Calculated properties

HSE06 run on m-zirconium(IV) oxide, oxygen–zirconium divacancy, charge -3, spin 1/2, on the O site with 3 Zr at a mean 2.09 Å, about C1 symmetry, nucleus: Zr with 6 O at 2.04 to 2.26 Å, with the most spin (remark: hardly checked against measurements for such a metal; the orbital term is left out, and may be large; the isotropic part lacks core polarization) finished: anisotropic component (A∥ − A_iso)/2 of the ⁹¹Zr hyperfine tensor = -15.6 MHz
PBEsol on HSE06 geometries run on hafnium zirconate (HfZrO4) in #7, hafnium–oxygen divacancy, polar orthorhombic phase, Hf and Zr in alternate (001) planes, charge -1, spin 1/2, on the O site with 2 Hf and 1 Zr at a mean 2.11 Å, about C1 symmetry, nucleus: Zr with 7 O at 2.04 to 2.29 Å, 2.1 Å from the atom with the most spin (remark: this charge is never the stable one; the isotropic part lacks core polarization) finished: anisotropic component (A∥ − A_iso)/2 of the ⁹¹Zr hyperfine tensor = -0.25 MHz